Ru in place of Si at the coincidence heterointerface of tetragonal WSi$_2$(110) and Si-terminated zinc-blende (3C) SiC(111), most stable site, one solute atom per 0.71 nm², matched at 4:9 surface cells, rotated by 0.2°, SiC strained by -1.7% and -2.5% by DFT (r2SCAN) (remark: an idealized interface, with no sites tried inside the SiC) -> distance between the ruthenium solute and its closest silicon neighbor 2.34 Å, distance between the ruthenium solute and its closest tungsten neighbor 2.47 Å, Q$_{Bader}$(Ru solute) -0.74 e, Hirshfeld-projected local moment on the Ru impurity atom 0.00 μB, volume of the Voronoi polyhedron around the Ru solute 14.8 Å3